With RPBE//rev-vdW-DF2, we obtain for adsorbed BCl on Mo(111) (remark: the same calculation in rev-vdW-DF2 missed its lab check; some starts fell apart, so it may be short-lived) a ΔE_f (vs. BH3(g), HCl(g), H2(g)) of -1.99 eV.
Calculations on CH2CHCHC adsorbed on Ru(10-11) with optB88-vdW//rev-vdW-DF2 (remark: the same calculation in rev-vdW-DF2 missed its lab check) yield an E_f (vs. CH4(g), H2(g)) of 2.54 eV.
With r2SCAN+rVV10//rev-vdW-DF2, we obtain for adsorbed CH3CHI on Rh(111) (remark: the same calculation in rev-vdW-DF2 missed its lab check; some starts fell apart, so it may be short-lived; the slab's lower magnetic state isn't used) a ΔE_f (vs. CH4(g), HI(g), H2(g)) of 2.01 eV.
Calculations on a single F-for-O substitution in a low-density model of amorphous InGaZnO4 at 5.53 g/cm³ (at an O site originally bonded to Ga at 1.85 Å, Zn at 1.87 Å, Zn at 1.97 Å, Fermi level at the conduction band minimum, against ½F2 and ½O2) with DD-PBE0 (remark: a learned potential made the glass; not checked against measurements; one site in one model) yield a formation energy of the defect in the +1 charge state of -0.96 eV.
With rev-vdW-DF2, we obtain for CCHCHC adsorbed on Ir(111) (remark: this method missed its lab check) an E_f (vs. CH4(g), H2(g)) of 3.77 eV.
With rev-vdW-DF2, we obtain for adsorbed WH on W(110) (remark: this method missed its lab check) a formation energy relative to W(s) and H2(g) of 0.82 eV.
Calculations on CH2NCH adsorbed on Si-terminated NiSi2(111) with RPBE//rev-vdW-DF2 (remark: the same calculation in rev-vdW-DF2 missed its lab check; the surface itself rearranges) yield a ΔE_f (vs. CH4(g), NH3(g), H2(g)) of 3.99 eV.
Calculations on SiH2Cl on Si-terminated tetragonal MoSi2(112) with 19.4 preadsorbed Mo atoms per nm² (1.24 nm² cell) with rev-vdW-DF2 (remark: this method missed its lab check on clean surfaces; an adsorbed state may be short-lived) yield a ΔE_f (vs. SiH4(g), HCl(g), H2(g)) of -3.24 eV.